compound & symmetry & system & method & result \\
\hline
PdCoNi & P3m1 & - & optB88-vdW & total magnetic moment per atom 0.90 μB/atom \\
ordered Al$_{0.75}$Ga$_{0.25}$N & Pm$\bar{3}$m & O dopant on a N site (ON) (next to 6 Al), 1 out of 16 & SevenNet-l3i5+D3(BJ) (machine-learned potential) & substitution energy -1.19 eV \\
Tl3GaAl4 & R-3m & - & PBEsol & near-Fermi-level density of states (DOS, window half-width ≈ 0.4 eV) 0.471 states/eV per atom \\
Ba$_2$SrSi$_6$ & P$\bar{1}$ & neutral Si vacancy defect (VSi) (site 1 of 3), supercell size: 36 atoms, reference: pure elements & r2SCAN & E$_f$ 1.07 eV \\